Computed values

## film of MAX-phase Ti2AlN(0001) on M-LiTa3O8(110)
r²SCAN+rVV10 results
remark: this method failed a lab check: work of separation
work of separation: 2.66 J/m²

## film of monoclinic As2Se3(010) on hexagonal WSe2(0001)
r²SCAN+rVV10 results
work of separation: 0.29 J/m²
shortest distance across: 3.33 Å
interface dipole: 0.04 eV

## F-43m CdSe(110) on Fd-3m La2Hf2O7(110)
r²SCAN+rVV10 results
work of separation: 0.50 J/m²
shortest distance across: 2.19 Å
interface dipole: 0.96 eV

## film of tetragonal AlInAs2(100) [zincblende (110)] on rhombohedral Ba2NF(10-14)
r²SCAN+rVV10 results
work of separation: 0.84 J/m²
shortest distance across: 2.17 Å
interface dipole: 2.65 eV

## film of orthorhombic SrCaGe(100) on rhombohedral Ga2O3(10-11)
r²SCAN+rVV10 results
work of separation: 2.32 J/m²
shortest distance across: 2.17 Å
interface dipole: -2.55 eV

## Ag(111) deposited on Pd2Si(0001) (Fe2P type)
r²SCAN+rVV10 results
work of separation: 2.23 J/m²
work of adhesion (at most twice the metal's surface energy): 2.23 J/m²
contact angle: 37 degrees
spacing: 2.14 Å

## film of tetragonal Ti4O5(001) on bcc Cr(100)
r²SCAN+rVV10 results
work of separation: 3.76 J/m²
shortest distance across: 2.00 Å
contact potential: -1.72 eV

## film of orthorhombic YBO3(100) on antiperovskite Sr3BiN(110)
r²SCAN+rVV10 results
work of separation: 1.38 J/m²
shortest distance across: 2.12 Å
interface dipole: 1.06 eV